Simulation summary

Ca2Ti2SnO8 in C2/m, (110) surface, 5.3 Å film
functional: vdW-DF2
calculated electronic band gap: 3.1 eV